DFT results

Calculations on Cr on In's site in bixbyite In2O3 (space group Ia-3) (charge 0, spin 3/2, on the In site with 6 O at a mean 2.18 Å, about S6 symmetry, nucleus: Cr with 6 O at 2.05 Å, part of the defect and with the most spin) with DFT-HSE06 (remark: transition-metal guests' couplings missed their lab check; the orbital term is left out, and may be large) yield a smallest-magnitude principal value of the ⁵³Cr hyperfine tensor of 26.1 MHz, a ⁵³Cr principal hyperfine coupling constant (intermediate in magnitude) of 30.9 MHz, a ⁵³Cr principal hyperfine coupling constant (largest in magnitude) of 30.9 MHz and a core spin-polarisation contribution to the ⁵³Cr Fermi contact term of 56.5 MHz. Calculations on Cr on Si's site in α-quartz SiO2 (space group P3221) (charge 0, spin 1, about C2 symmetry, nucleus: Cr with 4 O at 1.74 Å, part of the defect and with the most spin) with DFT-HSE06 (remark: transition-metal guests' couplings missed their lab check; the orbital term is left out, and may be large) yield a smallest-magnitude principal value of the ⁵³Cr hyperfine tensor of 25.1 MHz, a ⁵³Cr principal hyperfine coupling constant (intermediate in magnitude) of 26.1 MHz, a ⁵³Cr principal hyperfine coupling constant (largest in magnitude) of 26.2 MHz and a core spin-polarisation contribution to the ⁵³Cr Fermi contact term of 50.0 MHz. With DFT-HSE06, we obtain for Cr on Si's site in 4H-SiC (space group P63mc) (4H polytype, charge -1, spin 3/2, on the quasi-cubic site of Si, about Cs symmetry, nucleus: Cr with 4 C at 2.00 to 2.03 Å, part of the defect and with the most spin) (remark: transition-metal guests' couplings missed their lab check; the orbital term is left out, and may be large) a smallest-magnitude principal value of the ⁵³Cr hyperfine tensor of 6.82 MHz, a ⁵³Cr principal hyperfine coupling constant (intermediate in magnitude) of 18.6 MHz, a ⁵³Cr principal hyperfine coupling constant (largest in magnitude) of 23.5 MHz and a core spin-polarisation contribution to the ⁵³Cr Fermi contact term of 51.3 MHz. With DFT-HSE06, we obtain for the Cr_Si defect in beta-Si3N4 (charge +1, spin 1/2, about Cs symmetry, nucleus: Cr with 4 N at 1.77 to 1.79 Å, part of the defect and with the most spin) (remark: transition-metal guests' couplings missed their lab check; the orbital term is left out, and may be large) a smallest-magnitude principal value of the ⁵³Cr hyperfine tensor of -24.7 MHz, a ⁵³Cr principal hyperfine coupling constant (intermediate in magnitude) of 38.9 MHz, a ⁵³Cr principal hyperfine coupling constant (largest in magnitude) of 42.4 MHz and a core spin-polarisation contribution to the ⁵³Cr Fermi contact term of 64.7 MHz. Calculations on the Cr_Hf defect in baddeleyite-type HfO2 (charge 0, spin 1, about C1 symmetry, nucleus: Cr with 6 O at 1.80 to 2.28 Å, part of the defect and with the most spin) with DFT-HSE06 (remark: transition-metal guests' couplings missed their lab check; the orbital term is left out, and may be large) yield a smallest-magnitude principal value of the ⁵³Cr hyperfine tensor of 4.32 MHz, a ⁵³Cr principal hyperfine coupling constant (intermediate in magnitude) of 40.7 MHz, a ⁵³Cr principal hyperfine coupling constant (largest in magnitude) of 43.5 MHz and a core spin-polarisation contribution to the ⁵³Cr Fermi contact term of 59.2 MHz.